First-principles data

PBEsol on r2SCAN+rVV10 geometries gives La-doped 180° (110) domain wall (La on the Hf site) in the polar orthorhombic Pca2_1 phase of Hf0.5Zr0.5O2 (with the tetragonal pattern reversed and the polar layers in register, cations ordered in planes that alternate along c, charge -1, defect at (0, 0, 0) of the non-polar parent's cell, one defect per 74 Å² of wall) (remark: not checked against measurements; the wall slides freely from some places; the wall is held partway through a step, so it depends on the defects' spacing; uncorrected for its images' field, which can attract the wall) a binding energy between defect and domain wall, Eb > 0 for attraction of 0.100 eV.

r2SCAN meta-GGA gives an O atom (bonded to 3 Ga at 1.83 to 1.93 Å) (the higher in coupling of 2 such) in glassy Ga2O3 (defect-free quenched configuration #2) (remark: such values missed their lab check; a learned potential made the glass) a ¹⁷O C_Q of 6.47 MHz and an asymmetry parameter η of the electric field gradient tensor of 0.35.

HSE06 ΔSCF on r2SCAN+rVV10 geometries predicts that a C atom (in C7H12HfNS; bonded to 3 H and N; one of 2 alike) of the adsorbed product of the step O-Hf(C5H5)(NMe2)2* + H2S → O-Hf(C5H5)(NMe2)(SH)* + HNMe2 (earlier: HfCp(NMe2)3 binds at O-H and loses NMe2 as HNMe2) on α-cristobalite SiO2(101) with 4.9 single silanols per nm² (coverage 0.61 per nm²) (remark: not checked against measurements; the product may have lower forms) has a binding-energy shift of the C 1s photoelectron line from that of C with 3 H and one N as bonded neighbours in the gaseous HfCp(NMe2)3 precursor of 0.27 eV.

HSE06 on r2SCAN geometries predicts that an O atom (bonded to 1 In, 1 Ga and 1 Zn at 1.84 to 2.10 Å) in amorphous InGaZnO4 (cooled at 3 K/ps) (defect-free, quenched sample 1) (remark: such values missed their lab check; a learned potential made the glass; the sign means little, as η is near 1) has a ¹⁷O C_Q of -4.10 MHz.

CCSD(T)//ωB97X-D3(BJ) predicts that the dissociative (e,2e) ionization of gas-phase W(CO)2(N2) to N2⁺ and neutral W(CO)2 (remark: not checked against measurements; some of this molecule's thresholds have a large triples correction) has a thermochemical reaction threshold ΔE(0 K) of 16.88 eV.

r2SCAN+rVV10 with HSE06 band edges predicts that interstitial N in 2H-MoS2 [P63/mmc] (remark: a lower state may be missing) has a most positive stable charge state of 0.00 e and a minimum stable charge q_min of -1 e.

r2SCAN ΔSCF on r2SCAN+rVV10 geometries predicts that a Hf atom (in Cl3Hf; bonded to 3 Cl, and to O of the surface) of the adsorbed product of the step O-H* + HfCl4 → O-HfCl3* + HCl on β-Si3N4(0001) surface with 6.0 OH and 6.0 NH groups per nm² (adsorption density 0.67 nm⁻²) (remark: not checked against measurements; the surface is metastable, as it has a lower form; the product may have lower forms; less sure for a transition metal in a compound) has an initial-state Hf 4f7/2 chemical shift referenced to Hf bonded to 4 Cl atoms in the free HfCl4 molecule of -0.02 eV.

HSE06 hybrid DFT gives Ca/Ti co-substituted wurtzite GaN with cation-site fractions of 12.5% Ca and 12.5% Ti (zero stress, one Ga36Ca6Ti6N48 special quasirandom structure (SQS)) (remark: not checked against measurements) a unit-cell edge length a of 3.279 Å and a unit-cell parameter c of 5.227 Å.

r2SCAN on r2SCAN+rVV10 geometries predicts that the reaction B-O + NH3 → B-NH2 + H-O of one molecule with one B-O bond in B- and P-doped silica glass with B:P:Si = 3:2:14 (simulated as Si28B6P4O75) (for one 1.37 Å bond taken as typical, with O (linking 1 B and 1 Si at 138°) displaced from the attacked B (3-fold coordinated by O)) (remark: the same calculation in r2SCAN+rVV10 missed its lab check on reaction energies; the glass is a bond-switching model) has a reaction energy relative to the gas-phase molecule and the pristine glass (negative = exothermic) of 0.47 eV.

r2SCAN+rVV10 predicts that the reaction Si-CH3 + H2O → Si-OH + CH4 of one molecule with one Si-CH3 bond in porous OSG (SiCOH) network of composition Si27C18O45H54 with three Si atoms for every two methyl groups (at one 1.84 Å bond picked for a low product, with the attacked Si bonded to 3 O and 1 C, and the leaving C to 3 H and 1 Si at angles of 110°, 111° and 111° to the bond, at the transition state) (remark: the glass is a bond-switching model) has a QTAIM charge of the attacked Si center of 3.19 e, a Bader effective charge of the departing C atom of -0.59 e, an atoms-in-molecules (AIM) net charge of the molecule's oxygen of -1.35 e and a transferred-H Bader charge of 0.44 e.

r2SCAN meta-GGA predicts that interstitial H in amorphous In-Ga oxide (In:Ga = 3:1) (charge -1, with H bonded to In at 1.81 Å, In at 2.07 Å, and 2.52 Å from the nearest O) (remark: a learned potential made the glass; this method's wavenumbers just missed their lab check) has a frequency of the highest harmonic H mode of 1535 1/cm and a net atomic charge of H from Bader analysis of -0.43 e.

r2SCAN on HSE06 geometries predicts that interstitial C next to interstitial O in 4H-SiC [P63mc] (4H polytype, charge -1, spin 1/2, about Cs symmetry, nucleus: Si with 4 C at 1.83 to 1.89 Å, 2.61 Å from the atom with the most spin, mean of 2 alike) (remark: the isotropic part lacks core polarization) has an isotropic hyperfine constant a(²⁹Si) of -107 MHz and an anisotropic ²⁹Si hyperfine constant b (A∥ = a + 2b) of -7.38 MHz.

ωB97X-D3(BJ) predicts that gaseous InOF⁻ (doublet, anion of: fluorooxoindium) has an ω_harm (mode 1 of 3, numbered by increasing wavenumber) of 120 1/cm, an ω_harm (mode 2 of 3, numbered by increasing wavenumber) of 421 1/cm and an ω_harm (mode 3 of 3, numbered by increasing wavenumber) of 493 1/cm.

RPBE on r2SCAN geometries predicts that Ru on Ta's site in Ta2N [P-31m] (rich limits set by the pure elements or spontaneous vacancies, ignoring other compounds) (remark: not checked against measurements) has a solution energy of Ru under Ta-rich conditions, relative to bulk Ru of 2.07 eV and a solution energy of Ru under N-rich conditions, relative to bulk Ru of 0.90 eV.

r2SCAN+rVV10 predicts that charge-compensated Li-doped tetragonal ZrO2 (P42/nmc) with Li on 6.25% of cation sites and vacancies on 4.69% of O sites (zero stress, one Zr30Li2O61 special quasirandom structure (SQS)) (remark: not checked against measurements) has a minimum pseudocubic lattice parameter of 5.090 Å, an intermediate axis length of the pseudocubic unit cell of 5.091 Å and a pseudocubic long-axis length of 5.147 Å.

transition-state theory on HSE06-D3(BJ)//r2SCAN+rVV10 predicts that the etch step *TiF2 + HF(g) → *TiF2-F + H (on 1 O) (HF splitting its H-F bond) on surface-fluorinated rutile TiO2(110) with F coverages of 5.2 nm⁻² (terminal) and 5.2 nm⁻² (bridging) (initial bond lengths of one Ti at the site: Ti–O 1.86, 1.90, 1.90, 2.02 Å and Ti–F 1.97, 1.97 Å, 1.15 nm² cell) (remark: not checked against measurements; sensitive to the slab's thickness; the surface is metastable, as it has a lower form) has a log10 of the rate per empty site in s⁻¹ for gas-phase reactant at 1 Torr crossing the barrier at 25 °C of -14.4, a log10 of the rate per empty site in s⁻¹ for gas-phase reactant at 1 Torr crossing the barrier at 250 °C of -7.4, a log10 of the rate per empty site in s⁻¹ for gas-phase reactant at 1 Torr crossing the barrier at 600 °C of -3.6, a base-10 logarithm of the forward rate constant in s⁻¹ at 25 °C, with the adsorbed state as the initial state of -8.3 and a base-10 logarithm of the forward rate constant in s⁻¹ at 250 °C, with the adsorbed state as the initial state of 0.0.

rev-vdW-DF2 gives the reaction Mo((CH3)3CN)(NH)* → Mo((CH3)3CN)N* + H* on Mo/N-terminated β-Mo2N(001) (remark: this method missed its lab check; the program warned about an electronic state) an activation energy from the adsorbed reactant of 1.46 eV.

RPBE//r2SCAN+rVV10 gives the reaction aniline → NHPh* + H* (by N-H scission) on bare Co(0001) (0.84 nm² cell) (remark: r2SCAN+rVV10 missed its lab check on barriers) a transition-state energy relative to the adsorbed state of 0.83 eV and an apparent activation energy relative to the separated reactants of 1.07 eV.

r2SCAN meta-GGA gives a Si dangling bond (backed by two Ge and one Si) with added F near the interface of HfO2/SiO2 on Si0.75Ge0.25(001) strained to Si (in Si0.75Ge0.25, 0.6 Å from interface 4 (lower (001) face of Si0.75Ge0.25, against SiO2)) (remark: one site in one model; the site was built around H, so may be tight; a lower structure may be missing; not checked against measurements) a passivation reaction energy relative to F2 molecules, with the Fermi level at Si0.75Ge0.25 midgap (negative if exothermic) of -4.66 eV and a passivation reaction energy (negative if exothermic) from HF, releasing 1/2 H2 (Fermi level at mid-gap of Si0.75Ge0.25) of -1.85 eV.

HSE06 on r2SCAN geometries predicts that a Ga atom (neighbours O at 1.85, 1.86 and 1.88 Å; nearest metal Ga at 2.92 Å; 1.64 Å from the defect) with the most spin in its sphere at an O vacancy (charge +1; the missing O was bonded to 3 Ga; nearest metals Ga at 1.6 Å, Ga at 1.8 Å, Ga at 2.4 Å, Ga at 3.6 Å and Ga at 3.7 Å) in amorphous In-Ga-Zn oxide (In:Ga:Zn = 1:4:1) (remark: not checked against measurements; a learned potential made the glass; this method's Ga and In couplings were 30 to 70% too small in two measured radicals; the isotropic part lacks core polarization; this form is never the stable one in HSE06) has a ⁶⁹Ga isotropic HFC constant of 1349 MHz, a smallest-magnitude principal value of the ⁶⁹Ga hyperfine tensor of 1286 MHz, a principal ⁶⁹Ga HFCC (middle in magnitude) of 1290 MHz and a ⁶⁹Ga hyperfine tensor eigenvalue of greatest magnitude of 1470 MHz.

r2SCAN+rVV10 predicts that a Si atom (in Cl3Si; bonded to 3 Cl, and to Ir of the surface) of reacted Si2Cl6 (split into Cl2Si (on Ir), Cl3Si (on Ir) and Cl (on Ir)) on uncovered (111) face of iridium (adsorption density 0.98 nm⁻²) (remark: other products may be lower) has a smallest bond length d(Si–Cl) of 2.06 Å, a max. Si-Cl bond distance of 2.17 Å, a bond length between adsorbate Si and surface Ir of 2.27 Å and a height along the surface normal, measured from the adsorbate-free slab's topmost heavy atom of 2.3 Å.

ωB97M(2)//PBE0-D3(BJ) gives the gas-phase reaction ZrCp2Br2 → ZrCp2Br + Br (remark: not checked against measurements) a bond dissociation enthalpy, ΔH_298 of 364.6 kJ mol⁻¹.

HSE06 on r2SCAN geometries predicts that an In atom (bonded to 6 O at 2.06 to 2.42 Å) in amorphous oxide with a metal composition of In:Ga:Zn = 2:1:1 (defect-free quenched configuration #4) (remark: such values missed their lab check, which had only other elements; a learned potential made the glass) has a ¹¹⁵In nuclear quadrupole coupling constant (C_Q) of -292 MHz.

r2SCAN+rVV10//rev-vdW-DF2 predicts that the reaction Al(CH3CH(CH2)CH3)(N(CH3)2)* → Al(N(CH3)2)* + CH3CH(CH2)CH3* on Al-terminated Al3Ta(110) (remark: this method puts whole depositions too far uphill) has a ΔrE for separately adsorbed species of 0.99 eV.

DFT-LDA predicts that gadolinium-doped zinc blende GaN, 41.7 at.% on the cation sublattice (zero stress, one Ga28Gd20N48 special quasirandom structure (SQS)) (remark: not checked against measurements) has a unit-cell edge length a of 4.773 Å.

r2SCAN+rVV10 predicts that the etch step (*Ge)(*GeH)(*Si)SiF + HF(g) → (*GeH)(*Si)SiF2 + *GeH (HF breaking the Si-Ge back bond) on Si0.5Ge0.5(100)-2×1 with one H saturating the dangling bond of each dimer atom (target Si bound before the step to F at 1.61 Å, another Si at 2.36 Å and two Ge neighbours at 2.39 and 2.46 Å, 2.39 Å bond severed, in-plane cell area 1.22 nm²) (remark: one random arrangement of the alloy) has a Si-F distance at the transition state (a bond that the reaction forms) of 1.93 Å, a Ge-H distance at the transition state (a bond that the reaction forms) of 1.89 Å, a scissile F–H bond length in the transition structure of 1.09 Å, a scissile Si–Ge bond length in the transition structure of 2.82 Å and a lower bound on the magnitude of the TS imaginary frequency of 552 1/cm.

scalar-relativistic r2SCAN predicts that an isolated pair of neutral Te and Re atoms (lowest electronic state found, relative to the separate atoms) (remark: not checked against measurements) has a potential energy of interaction with the atoms 0.4 Å apart of 8436.7 eV, a potential energy of interaction with the atoms 0.45 Å apart of 5842.9 eV, a potential energy of interaction with the atoms 0.5 Å apart of 4182.1 eV, a potential energy of interaction with the atoms 0.6 Å apart of 2300.0 eV, a potential energy of interaction with the atoms 0.7 Å apart of 1319.5 eV and a potential energy of interaction with the atoms 0.8 Å apart of 780.6 eV.

r2SCAN on r2SCAN+rVV10 geometries predicts that an O atom (bonded to 3 Ru of the surface) of reacted N2O (split into N2 (on Ru) and O (on Ru)) on uncovered (0001) face of ruthenium (adsorption density 0.99 nm⁻²) (remark: other products may be lower) has an initial-state Bader charge of O (no core hole) of -0.86 e, a QTAIM charge of O in the presence of the core hole, including the hole's charge of -0.64 e and a Bader electron gain ΔN of the adsorbate in response to core ionization (overestimates the transferred charge) of 0.79.

B3LYP-D4/C-PCM predicts that the first transition state in the aqueous cleavage of the Ge-O bond of Ge(OH)3-OGe(OH)3 (a cluster model of GeO2) by two HF (3 further explicit waters, etchant at 1 mol/L, its parts already together, associative path; at this point: Ge-F forms and 2 H transfers) has a Ge–O distance to the leaving group of 1.797 Å, a magnitude of the imaginary vibrational frequency of 146 1/cm, a germanium–fluorine separation along the forming bond of 2.339 Å and an angle between the forming bond and the leaving-group bond of 84 degrees.

r2SCAN meta-GGA predicts that the Al-Mn complex formed by replacing two Cu atoms with one Al and one Mn in Cu [Fm-3m, cubic] (separated by 2.65 Å, their lattice sites by 2.53 Å, 4 host atoms adjacent to both, 108-site supercell) (remark: this method missed its lab check on indium's pairs in Cu and Ag) has a binding energy of the complex (positive if association is favoured) of -0.088 eV.

r2SCAN meta-GGA gives the (10-11) twin boundary in WC-type TaN a shortest N–N interatomic distance of 2.71 Å, a nearest-neighbor N-Ta distance (shortest) of 2.06 Å and a shortest Ta–Ta interatomic distance of 2.78 Å.

binary-encounter-Bethe (BEB) theory on Hartree-Fock orbitals with an ωB97M-V threshold gives gaseous SiMe2(OEt) (name: ethoxodimethylsilicon) (remark: not checked against measurements) a Maxwellian electron-impact ionization rate coefficient at Te = 2 eV of 6.8e-16 m³/s, a Maxwellian electron-impact ionization rate coefficient at Te = 3 eV of 3.8e-15 m³/s, a Maxwellian electron-impact ionization rate coefficient at Te = 5 eV of 2.1e-14 m³/s and a Maxwellian electron-impact ionization rate coefficient at Te = 10 eV of 1.1e-13 m³/s.